{"compound": "CdCs2F5Rb", "space_group": "Immm, #71", "method": "DFT (r2SCAN)", "calculated Eg^dir [eV]": 5.16}
{"compound": "C13H13N5O6", "space_group": "P-1", "method": "hybrid DFT (HSE06)", "calculated Eg^dir [eV]": 3.12, "calculated electronic band gap Eg with SOC included [eV]": 3.07}
{"compound": "Cs2ZnP2Se6", "space_group": "P-1", "method": "hybrid DFT (HSE06)", "calculated Eg^dir [eV]": 2.89, "calculated electronic band gap Eg with SOC included [eV]": 2.87}
{"compound": "SrO2 (strontium dioxide)", "space_group": "I4/mmm, #139", "method": "GW (G0W0 from r²SCAN)", "calculated Eg^dir [eV]": 5.92, "quasiparticle renormalization factor Z at the VBM": 0.79, "quasiparticle renormalization factor Z at the CBM": 0.87, "calculated electronic band gap Eg with SOC included [eV]": 5.91, "calculated minimum direct band gap with spin-orbit coupling [eV]": 5.91}
{"compound": "Au4BrCs5", "space_group": "Immm, #71", "method": "hybrid DFT (HSE06)", "calculated Eg^dir [eV]": 2.83, "calculated electronic band gap Eg with SOC included [eV]": 2.77, "calculated minimum direct band gap with spin-orbit coupling [eV]": 2.79}
{"compound": "CaS5Sn2", "space_group": "P-1, #2", "method": "hybrid DFT (HSE06)", "calculated Eg^dir [eV]": 1.75, "calculated electronic band gap Eg with SOC included [eV]": 1.73, "calculated minimum direct band gap with spin-orbit coupling [eV]": 1.75}
{"compound": "CsCu2SbCl6", "space_group": "R-3", "method": "r²SCAN+rVV10", "calculated Eg^dir [eV]": 2.31, "calculated electronic band gap Eg with SOC included [eV]": 2.08}
{"compound": "BiO5PPb", "space_group": "P-1, #2", "method": "GW (G0W0 from r²SCAN)", "calculated Eg^dir [eV]": 5.60, "quasiparticle renormalization factor Z at the VBM": 0.78, "quasiparticle renormalization factor Z at the CBM": 0.84, "calculated electronic band gap Eg with SOC included [eV]": 5.09, "calculated minimum direct band gap with spin-orbit coupling [eV]": 5.23}
{"compound": "CsFeS3Sc", "space_group": "Cmcm, #63", "method": "hybrid DFT (HSE06)", "calculated Eg^dir [eV]": 1.81}
{"compound": "Ag2InSe4Tl", "space_group": "I-4, #82", "method": "hybrid DFT (HSE06)", "calculated Eg^dir [eV]": 0.41, "calculated electronic band gap Eg with SOC included [eV]": 0.34, "calculated minimum direct band gap with spin-orbit coupling [eV]": 0.34}
{"compound": "Al8Fe3Mg9O48Si12", "space_group": "P1, #1", "method": "hybrid DFT (HSE06)", "calculated Eg^dir [eV]": 4.13}
{"compound": "Ag5F8Li3", "space_group": "R-3m, #166", "method": "hybrid DFT (HSE06)", "calculated Eg^dir [eV]": 1.39, "calculated electronic band gap Eg with SOC included [eV]": 1.34, "calculated minimum direct band gap with spin-orbit coupling [eV]": 1.34}
{"compound": "Sr3NbV2O9", "space_group": "P2", "method": "r²SCAN+U", "calculated Eg^dir [eV]": 0.88}
{"compound": "BaBiCd2Sb", "space_group": "P3m1, #156", "method": "hybrid DFT (HSE06)", "calculated Eg^dir [eV]": 0.21, "calculated electronic band gap Eg with SOC included [eV]": 0.00}
{"compound": "As2PdRb4S8", "space_group": "P-1, #2", "method": "r²SCAN+rVV10", "calculated Eg^dir [eV]": 1.92}
{"compound": "Cl6KMoSr", "space_group": "P-31c, #163", "method": "hybrid DFT (HSE06)", "calculated Eg^dir [eV]": 4.11}
{"compound": "Co3Mg2O8", "space_group": "P63mc, #186", "method": "hybrid DFT (HSE06)", "calculated Eg^dir [eV]": 2.30}
{"compound": "Sr2TeSe", "space_group": "P4/mmm", "method": "hybrid DFT (HSE06)", "calculated Eg^dir [eV]": 2.66, "calculated electronic band gap Eg with SOC included [eV]": 2.41, "calculated minimum direct band gap with spin-orbit coupling [eV]": 2.41}
{"compound": "AuCl4In", "space_group": "I-4, #82", "method": "r²SCAN+rVV10", "calculated Eg^dir [eV]": 2.00, "calculated electronic band gap Eg with SOC included [eV]": 1.64}
{"compound": "CrMg2O8Ta2", "space_group": "P-1, #2", "method": "hybrid DFT (HSE06)", "calculated Eg^dir [eV]": 2.84, "calculated electronic band gap Eg with SOC included [eV]": 2.81}
{"compound": "AgOCN", "space_group": "P21/m", "method": "hybrid DFT (HSE06)", "calculated Eg^dir [eV]": 4.60, "calculated electronic band gap Eg with SOC included [eV]": 4.43}
{"compound": "Sn3I4Br2", "space_group": "P-3m1", "method": "r²SCAN+rVV10", "calculated Eg^dir [eV]": 1.89, "calculated electronic band gap Eg with SOC included [eV]": 1.73}
{"compound": "C4H6FeO6", "space_group": "P212121", "method": "r²SCAN+U+rVV10", "calculated Eg^dir [eV]": 3.08}
{"compound": "F6KMgV", "space_group": "Imma, #74", "method": "hybrid DFT (HSE06)", "calculated Eg^dir [eV]": 3.75}
{"compound": "BaGdLiO3", "space_group": "Cmcm, #63", "method": "DFT (r2SCAN)", "calculated Eg^dir [eV]": 3.50}
{"compound": "Li4N2Sr", "space_group": "I41/amd, #141", "method": "hybrid DFT (HSE06)", "calculated Eg^dir [eV]": 2.07, "calculated electronic band gap Eg with SOC included [eV]": 1.83}
{"compound": "BiBr2GdO2", "space_group": "P4mm, #99", "method": "r²SCAN+rVV10", "calculated Eg^dir [eV]": 3.10, "calculated electronic band gap Eg with SOC included [eV]": 2.38}
{"compound": "RbAmCl6", "space_group": "C2/m", "method": "hybrid DFT (HSE06)", "calculated Eg^dir [eV]": 1.46}
{"compound": "Cl9Cu2HgRb3", "space_group": "P-3m1, #164", "method": "hybrid DFT (HSE06)", "calculated Eg^dir [eV]": 0.38}
{"compound": "N2Te3Y4", "space_group": "Pnna, #52", "method": "hybrid DFT (HSE06)", "calculated Eg^dir [eV]": 2.33, "calculated electronic band gap Eg with SOC included [eV]": 2.12, "calculated minimum direct band gap with spin-orbit coupling [eV]": 2.24}
{"compound": "Fe2NbO24P6V3", "space_group": "P1, #1", "method": "r²SCAN+U", "calculated Eg^dir [eV]": 1.49}
{"compound": "PaSeBr2", "space_group": "P21/m", "method": "hybrid DFT (HSE06)", "calculated Eg^dir [eV]": 2.50}